Simulation summary

1. O interstitial in an Pt(111)-electroded amorphous Al<sub>2</sub>O<sub>3</sub> stack, 1.2 Å from the outermost atomic plane of the electrode at interface 1, 9.9×10¹³ cm⁻²: LAK (remark: one site in one model; run without spin; not checked against measurements) E<sub>f</sub>(E<sub>F</sub>,electrode) relative to molecular O<sub>2</sub> -0.92 eV
2. the gas-phase dissociative ionization e⁻ + TiPhCl3 → TiPhCl2 + Cl⁺ + 2 e⁻: B2GP-PLYP-D3(BJ)//ωB97X-D3(BJ) (remark: not checked against measurements) thermochemical threshold at 0 K 17.21 eV